Calculated properties

Calculations on rubidium hexafluorozirconate (Rb2ZrF6) (Cmcm) with r²SCAN shifted to the HSE06 gap yield a zero-frequency electronic refractive index of 1.51, an ion-clamped dielectric constant of 2.29, a n(589 nm) of 1.52, a birefringence Δn at long wavelengths of 0.019, an optical birefringence at 589 nm of 0.020 and an Abbe number Vd of 90.
Calculations on Ba4Bi2S (I4/mmm) with r²SCAN+rVV10 shifted to the HSE06 gap yield a zero-frequency electronic refractive index of 3.08, an ion-clamped dielectric constant of 9.48, a n(589 nm) of 3.29, a birefringence Δn at long wavelengths of 0.181, an optical birefringence at 589 nm of 0.258 and a photon energy at which the direct absorption coefficient reaches 1 μm⁻¹ of 1.17 eV.
With r²SCAN+rVV10 shifted to the HSE06 gap, we obtain for ScPSe2S2 (P-1) a zero-frequency electronic refractive index of 2.57, an ion-clamped dielectric constant of 6.58, a n(589 nm) of 2.77, a birefringence Δn at long wavelengths of 0.257, an optical birefringence at 589 nm of 0.343 and a photon energy at which the direct absorption coefficient reaches 1 μm⁻¹ of 2.55 eV.
Calculations on (NO2)IrF6 (Cmmm) with r²SCAN+rVV10 shifted to the HSE06 gap yield a zero-frequency electronic refractive index of 1.74, an ion-clamped dielectric constant of 3.02, a n(589 nm) of 1.88, a birefringence Δn at long wavelengths of 0.292, an optical birefringence at 589 nm of 0.305 and a photon energy at which the direct absorption coefficient reaches 1 μm⁻¹ of 2.09 eV.